First-principles data

MgLa2GeO6 [R-3], Sb_Ge, 1-in-7 replacement by HISS -> calculated largest spacing between adjacent energy levels near the Fermi level 4.929 eV, calculated energy gap between occupied and unoccupied states 1.772 eV, total magnetic moment per cell 1 μ_B, maximum atom-resolved spin moment 0.246 μ_B
ordered Zr3Ga0.5Al0.5 [P-6m2], neutral Vac_Zr (site 2 of 2), 24-atom supercell, elemental reference states by PET-OMat-S (machine-learned potential) -> E_form 1.72 eV
Ca2Pt2Cd, (010)-oriented film, thickness ≈ 9 Å, Pd substituted for the outermost Pt by r2SCAN -> WF 3.26 eV
AuAg2(100) slab [Immm], 10.0 Å thick by HSE06 (remark: doubtful) -> density of states within about 0.2 eV of the Fermi energy 0.193 states/eV per atom
LaIr4B4 [P42/n], neutral H_i, 36 atoms per supercell by HISS -> density of states within about 0.4 eV of the Fermi energy 0.196 states/eV per atom
Ti2Ge [I4/mmm], Sn_Ge, 1-in-10 replacement by OFR2 (remark: doubtful: it includes the strain energy of another functional's geometry) -> substitution energy 1.06 eV
Nb3VMo2Al2 [C2] by PET-OMAD-S (machine-learned potential) -> Voigt–Reuss–Hill shear modulus 72.87 GPa, E_Hill 190.8 GPa, Γ-point frequency of the computational cell's topmost phonon branch 326.3 cm⁻¹, mixing energy relative to V2MoAl and Nb2MoAl in the Ama2 structure 12.40 meV/atom, ν (Hill average) 0.309, longitudinal sound velocity vl (polycrystalline) 5.888 km s⁻¹
Cd5ZnO6 [C2/m], (010) surface, 14.7 Å film by PBEsol -> surface energy γ 1.24 J m-2
MnCl4 [C2/c] by rVV10 -> maximum atom-resolved spin moment 2.602 μ_B
Ir4Co [C2/m], neutral Co_Ir, supercell size: 30 atoms, chemical potential limit: Co-rich by SevenNet-0 (machine-learned potential) -> E_form 0.16 eV
TiWCoPt [Pmmm], Pb substituting for Pt, 1 in 8 by PBEsol -> density of states within about 0.4 eV of the Fermi energy 0.874 states/eV per atom
PtN2 [Pa-3], Be substituting for Pt, 1 in 8 by PBEsol -> substitution energy 0.49 eV
Pd13In3 [Amm2] by r2SCAN -> lattice constant a 8.139 Å, lattice constant b 7.596 Å, c-axis length 8.151 Å
Ta2MoPd(110) slab [P4/mmm], 11.4 Å thick by HSEsol -> calculated band-gap energy 0.00 eV
Mg6Rh2Pd(0001) slab [P-3m1], 16.9 Å thick by PBEsol -> density of states within about 0.2 eV of the Fermi energy 0.326 states/eV per atom
Ni5InTe [P4/mmm], I_Te, 1-in-4 replacement by r2SCAN -> density of states within about 0.4 eV of the Fermi energy 0.666 states/eV per atom
MnRh5In4(101) slab [P4/mmm], 6.2 Å thick by PBEsol -> WF 4.02 eV
hexagonal VB2, neutral C_i, 24 atoms per supercell by r2SCAN -> maximum host-atom displacement 0.194 Å
ScGeSb3Te7 [P3m1], neutral Ge-on-Te antisite (site 2 of 7), 36-atom cell by SCAN0 -> total magnetic moment per cell 0.000 μ_B, maximum atom-resolved spin moment 0.000 μ_B
CdZn6O7 [Imm2], neutral Vac_O (site 4 of 4), 28-atom supercell, elemental reference states by LDA (remark: doubtful: it includes the strain energy of another functional's geometry) -> E_form 3.37 eV
Ti5AlSb2 [I4/mcm] by PBEsol -> formation energy per atom -0.56 eV per atom
HfB(100) slab [Cmcm], 10.5 Å thick by r2SCAN -> density of states within about 0.2 eV of the Fermi energy 0.401 states/eV per atom
Ba2P [Fd-3m], (001) surface, 16.4 Å film by r²SCAN+SOC -> surface energy γ 0.33 J m-2
Cu2HgSiS2Te2 [Fmm2] by HSE06 -> average volume per atom 23.8 Å3/atom
La2Pt4SnSi3 [P-4m2], neutral Vac_Si (5-fold site), 30-atom supercell, elemental reference states by r2SCAN (remark: doubtful: it includes the strain energy of another functional's geometry) -> E_form 2.55 eV
PtTiNb2S8 [P3m1], neutral Pt-on-S antisite (site 5 of 8), 36-atom cell by HSE06+D3(BJ) -> density of states within about 0.4 eV of the Fermi energy 0.326 states/eV per atom
A15 Nb3Te by r²SCAN+SOC -> density of states within about 0.4 eV of the Fermi energy 0.500 states/eV per atom
Y2ZrAs3(110) slab [I4/mmm], 8.4 Å thick by r2SCAN -> average nearest-neighbour interatomic distance 2.758 Å, separation of the film's two opposite outermost atomic planes 5.982 Å, shortest interatomic distance 2.569 Å
In2W3O12 [Pbcn] by PBEsol -> formation energy per atom -2.01 eV per atom
beta-Ti3Au [Pm-3n], Pb substituting for Au, 1 in 8 by LDA (remark: doubtful: it includes the strain energy of another functional's geometry) -> substitution energy 0.96 eV
Ga6NSb2PAs2 [Pm] by HSE06 (remark: doubtful: it includes the strain energy of another functional's geometry) -> formation energy per atom -0.18 eV per atom
LiBi3O4At2(110) slab [Amm2], 5.9 Å thick by HSE06 -> electron affinity χ 3.01 eV